Simulation summary

HSE06 ΔSCF on r2SCAN+rVV10 geometries gives a surface Zr atom (bonded to 5 O; 0.9 Å below the surface's top heavy atom; one of 4 alike) of bare, unpassivated (001) surface of the monoclinic polymorph of ZrO2 (remark: its lab check passed, but had no case like this; the surface is metastable, as it has a lower form; less sure for a transition metal in a compound) a zirconium 3d5/2 core-electron binding energy shift (ΔCEBE) from the same level in the substrate of -0.03 eV.